compound & symmetry & theory & result \\
\hline
Sr$_3$PtIn$_3$ & C2/m & DFT (r2SCAN) & shear modulus μ 17.0 GPa; tensile modulus 44.2 GPa; Poisson ratio 0.30; volumetric mass density 6.13 g/cm^3; B 37.2 GPa; universal anisotropy index A^U 1.4 \\
La2NiPdCu & P21/m & DFT (r2SCAN) & DOS at the Fermi level 0.68 per eV per atom \\
Zr$_2$Mn$_3$Ga & P6$_3$/mmc & DFT (r2SCAN) & Zr-site V$_{zz}$ -2.78 ×10²¹ V/m²; zirconium electric field gradient (EFG) asymmetry parameter 0.24; Zr quadrupolar coupling constant C$_Q$ (absolute value) 11.8 MHz; max. NQR freq. (Zr) 3.51 MHz; Mn-site V$_{zz}$ -3.02 ×10²¹ V/m²; manganese electric field gradient (EFG) asymmetry parameter 0.59 \\
K2InAlSe4 & I-4 & r²SCAN+rVV10 & volume 29.7 A^3/atom \\
LaMgAuGa2 & Imm2 & DFT (r2SCAN) & Mg quadrupolar coupling constant C$_Q$ (absolute value) 5.43 MHz; max. NQR freq. (Mg) 1.54 MHz \\
KYCuS$_3$ & P2$_1$/m & r²SCAN+rVV10 & width of the hyperbolic region 0.16 eV; mean imaginary dielectric constant ε₂ due to interband transitions at wavelengths of 800 to 2500 nm 2.6 \\
Zr5S8 & C2/m & DFT (r2SCAN) & interband contribution to ε$_2$ at 3 eV 7.1; interband contribution to ε$_2$ at 5 eV 6.4 \\
La$_3$Ir$_4$Ga$_2$ & C2/m & DFT (r2SCAN) & enthalpy of formation -0.76 eV per atom \\